Calculated properties

formula & symmetry & case & theory & remark & result & experimental value \\
\hline
Ca$_4$RhAu$_3$ (10$\bar{1}$0) & R$\bar{3}$m & t$_{film}$ = 5.7 Å & GGA-PBEsol & - & work function 2.9 eV & - \\
CaCu11Si & P-1 & neutral Si-on-Cu antisite (next to 8 Cu and 2 Si), 26-atom cell, from the pure elements & vdW-DF2 & doubtful: it includes the strain energy of another functional's geometry & defect formation energy 0.8 eV & - \\
WOI$_3$ & P4$_2$/mnm & neutral Cu interstitial ($\mathrm{Cu_{i}}$), 40-atom supercell, elemental reference states & r2SCAN+rVV10 & doubtful: the cells may be in different spin or electronic states, so their differences needn't come from the stated change & defect formation energy -1.1 eV & - \\
TiVAl$_2$ & P4/mmm & neutral Al monovacancy ($\mathrm{v_{Al}}$), 36 atoms per supercell & r²SCAN & - & mean outward shift of the defect site's first shell of neighbours -0.021 Å; largest shift of a host atom 0.043 Å & - \\
Ni2AgAl3 & P4/mmm & - & GGA-PBEsol & - & density of states within about 0.2 eV of the Fermi level 0.318 states/eV per atom & - \\
Nb$_2$C & P$\bar{3}$m1 & - & GGA-PBEsol & - & lattice constant a 3.110 Å; lattice constant c 4.948 Å; density 7.926 g/cm³; mean distance to the nearest neighbour 2.181 Å; mean distance from Nb to its 3 nearest neighbours 2.181 Å & a = 3.122, c = 4.964 Å (Mo2C type), density = 7.85 g/cm³ (Mo2C type, x-ray) \\
Cu3AsSe4 & I-42m & Be substituting for Cu (site 1 of 2), 1 in 12 & DFT-LDA & - & density of states within about 0.4 eV of the Fermi level 0.437 states/eV per atom & - \\
Ra$_2$ScSbO$_6$ & Fm$\bar{3}$m & Hf at the Sc position ($\mathrm{Hf_{Sc}}$), 1 of 4 replaced & HSE & - & computed widest gap near the Fermi level 4.252 eV; computed gap between filled and empty levels 0.000 eV & - \\